{"formula": "BaYCuSe₃", "sg": "Cmcm", "xc": "r2SCAN+rVV10 shifted to the HSE06 gap", "refractive index at 589 nm (along a)": 2.79, "refractive index at 589 nm (along b)": 2.70, "refractive index at 589 nm (along c)": 2.78}
{"formula": "TlCr₂PaO₈", "sg": "C2/m", "xc": "r2SCAN shifted to the HSE06 gap", "refractive index at 589 nm (along b)": 2.16, "refractive index at 589 nm (at 46° from c)": 2.17, "refractive index at 589 nm (at 44° from a)": 2.28}
{"formula": "ordered USe₁.₅S₀.₅", "sg": "C2/m", "xc": "r2SCAN+rVV10 shifted to the HSE06 gap", "refractive index at 589 nm (at 21° from c)": 2.86, "refractive index at 589 nm (at 47° from a)": 4.39, "refractive index at 589 nm (along b)": 3.99}
{"formula": "TbErAg₂Se₄", "sg": "Cmm2", "xc": "r2SCAN shifted to the HSE06 gap", "refractive index at 589 nm (along a)": 3.08, "refractive index at 589 nm (along b)": 3.08, "refractive index at 589 nm (along c)": 3.04}
{"formula": "CuSbF₇", "sg": "Imma", "xc": "r2SCAN shifted to the HSE06 gap", "refractive index at 589 nm (along a)": 1.44, "refractive index at 589 nm (along b)": 1.39, "refractive index at 589 nm (along c)": 1.39}
{"formula": "Sm(OH)₂F", "sg": "P2₁/m", "xc": "r2SCAN shifted to the HSE06 gap", "refractive index at 589 nm (at 25° from c)": 1.68, "refractive index at 589 nm (at 56° from a)": 1.69, "refractive index at 589 nm (along b)": 1.69}
{"formula": "ordered Rb₀.₅K₁.₅SeO₄", "sg": "P3̄m1", "xc": "r2SCAN shifted to the HSE06 gap", "refractive index at 589 nm (across c)": 1.58, "refractive index at 589 nm (along c)": 1.60}
{"formula": "ordered CsSr₀.₅Ca₀.₅As", "sg": "P4̄m2", "xc": "r2SCAN+rVV10 shifted to the HSE06 gap", "refractive index at 589 nm (across c)": 2.76, "refractive index at 589 nm (along c)": 2.79}
{"formula": "Cs₅PuO₆", "sg": "C2/m", "xc": "r2SCAN shifted to the HSE06 gap", "refractive index at 589 nm (along a)": 1.97, "refractive index at 589 nm (along b)": 1.98, "refractive index at 589 nm (perpendicular to the ab plane)": 2.00}
{"formula": "NaGdTiO₄", "sg": "Pbcm", "xc": "r2SCAN shifted to the HSE06 gap", "refractive index at 589 nm (along a)": 2.08, "refractive index at 589 nm (along b)": 2.04, "refractive index at 589 nm (along c)": 2.01}
{"formula": "alpha-BiI", "sg": "C2/m", "xc": "r2SCAN+rVV10 shifted to the HSE06 gap", "refractive index at 589 nm (at 8° from a)": 3.65, "refractive index at 589 nm (along b)": 3.88, "refractive index at 589 nm (nearly perpendicular to the ab plane)": 4.00}
{"formula": "Sr₂O(CN₂)", "sg": "R3̄m", "xc": "r2SCAN shifted to the HSE06 gap", "refractive index at 589 nm (across c)": 1.72, "refractive index at 589 nm (along c)": 2.08}
{"formula": "CaH2Br2", "sg": "P-1", "xc": "r2SCAN shifted to the HSE06 gap", "refractive index at 589 nm (at 51° from c)": 1.73, "refractive index at 589 nm (at 41° from c)": 1.76, "refractive index at 589 nm (at 37° from b)": 1.80}
{"formula": "CsCaCrCl6", "sg": "P312", "xc": "r2SCAN+U+rVV10 shifted to the HSE06 gap", "refractive index at 589 nm (across c)": 1.69, "refractive index at 589 nm (along c)": 1.68}
{"formula": "Mn₂O₃F", "sg": "Amm2", "xc": "r2SCAN+U shifted to the HSE06 gap", "refractive index at 589 nm (along a)": 2.84, "refractive index at 589 nm (along b)": 2.68, "refractive index at 589 nm (along c)": 3.30}
{"formula": "LaZnFeSnO6", "sg": "Pc", "xc": "r2SCAN+U shifted to the HSE06 gap", "refractive index at 589 nm (nearly perpendicular to the ab plane)": 2.12, "refractive index at 589 nm (along b)": 2.13, "refractive index at 589 nm (at 8° from a)": 2.16}
{"formula": "WMo₂Te₆", "sg": "P3m1", "xc": "r2SCAN shifted to the HSE06 gap + spin-orbit coupling", "refractive index at 589 nm (across c)": 4.87, "refractive index at 589 nm (along c)": 3.77}
{"formula": "PbCd(CO₃)₂", "sg": "R3̄", "xc": "r2SCAN shifted to the HSE06 gap", "refractive index at 589 nm (across c)": 1.93, "refractive index at 589 nm (along c)": 1.73}
{"formula": "NaHSeO₄", "sg": "P2₁/c", "xc": "r2SCAN shifted to the HSE06 gap", "refractive index at 589 nm (at 8° from c)": 1.61, "refractive index at 589 nm (along b)": 1.61, "refractive index at 589 nm (nearly perpendicular to the bc plane)": 1.63}
{"formula": "Cu(BF₄)F", "sg": "C2/c", "xc": "r2SCAN shifted to the HSE06 gap", "refractive index at 589 nm (perpendicular to the bc plane)": 1.36, "refractive index at 589 nm (along b)": 1.38, "refractive index at 589 nm (along c)": 1.45}
{"formula": "CaYPS", "sg": "R3m", "xc": "r2SCAN shifted to the HSE06 gap", "refractive index at 589 nm (across c)": 3.48, "refractive index at 589 nm (along c)": 3.11}
{"formula": "K2TlMnCl8", "sg": "P-1", "xc": "r2SCAN+U+rVV10 shifted to the HSE06 gap", "refractive index at 589 nm (at 27° from a)": 1.79, "refractive index at 589 nm (at 51° from c)": 1.99, "refractive index at 589 nm (at 49° from b)": 2.02}
{"formula": "IO2F", "sg": "P212121", "xc": "r2SCAN shifted to the HSE06 gap + spin-orbit coupling", "refractive index at 589 nm (along a)": 2.07, "refractive index at 589 nm (along b)": 2.22, "refractive index at 589 nm (along c)": 2.14}
{"formula": "Li₈CoO₆", "sg": "P6₃cm", "xc": "r2SCAN+U shifted to the HSE06 gap", "refractive index at 589 nm (across c)": 1.96, "refractive index at 589 nm (along c)": 1.99}
{"formula": "LiGaMo₂O₈", "sg": "P1̄", "xc": "r2SCAN shifted to the HSE06 gap", "refractive index at 589 nm (at 55° from a)": 2.03, "refractive index at 589 nm (at 32° from b)": 2.03, "refractive index at 589 nm (at 27° from c)": 2.09}
{"formula": "C₈H₉NO₂S", "sg": "P1̄", "xc": "r2SCAN+rVV10 shifted to the HSE06 gap", "refractive index at 589 nm (at 43° from b)": 1.61, "refractive index at 589 nm (at 29° from a)": 1.89, "refractive index at 589 nm (at 36° from c)": 2.02}
{"formula": "ordered Sr₀.₅Ca₀.₅MgCl₄", "sg": "P2/m", "xc": "r2SCAN+rVV10 shifted to the HSE06 gap", "refractive index at 589 nm (at 40° from c)": 1.70, "refractive index at 589 nm (at 41° from a)": 1.71, "refractive index at 589 nm (along b)": 1.72}
{"formula": "Rb₂TlNiF₆", "sg": "R3̄", "xc": "r2SCAN+U shifted to the HSE06 gap", "refractive index at 589 nm (across c)": 1.81, "refractive index at 589 nm (along c)": 2.02}
{"formula": "Bi(CO₃)F", "sg": "P6̄2m", "xc": "r2SCAN shifted to the HSE06 gap", "refractive index at 589 nm (across c)": 1.96, "refractive index at 589 nm (along c)": 2.16}
{"formula": "Na₂PmHoS₄", "sg": "P2/m", "xc": "r2SCAN shifted to the HSE06 gap", "refractive index at 589 nm (perpendicular to the ab plane)": 2.24, "refractive index at 589 nm (along b)": 2.39, "refractive index at 589 nm (along a)": 2.39}
{"formula": "PrP₃O₉", "sg": "C222₁", "xc": "r2SCAN shifted to the HSE06 gap", "refractive index at 589 nm (along a)": 1.64, "refractive index at 589 nm (along b)": 1.63, "refractive index at 589 nm (along c)": 1.60}
{"formula": "ordered Rb₁.₅K₀.₅AgAs", "sg": "Pm", "xc": "r2SCAN+rVV10 shifted to the HSE06 gap", "refractive index at 589 nm (at 38° from c)": 2.65, "refractive index at 589 nm (at 52° from a)": 3.29, "refractive index at 589 nm (along b)": 3.55}